otherwise H-terminated Si(001)-(2×1) with a top layer of Ge, reaction B2H6(g) → BH3* + BH3(g) (dissociative adsorption) at the two atoms of one dimer (bare Ge and bare Ge), in-plane supercell area 2.36 nm² by r²SCAN+rVV10 -> B-Ge bond length of the newly formed bond in the product 2.12 Å
clean Ge(001)-2×1 with −3.0% in-plane biaxial strain, reaction BH3(g) → BH2* + H* (dissociative adsorption) at the two atoms of one dimer (bare Ge and bare Ge), in-plane supercell area 2.41 nm² by r²SCAN+rVV10 (remark: other bonds change too) -> B-Ge bond length of the newly formed bond in the product 1.98 Å, H-Ge bond length of the newly formed bond in the product 1.55 Å